Formula; Space group; Theory; Result
SnSbAs2; Cm; DFT-PBEsol; mean atomic volume 24.2 Å³ per atom
TaTiC2; P4/mmm; WC; "DOS near E_F (about ±0.2 eV) 0.301 states/eV per atom; average electron speed at the Fermi level 6.782 10⁵ m/s"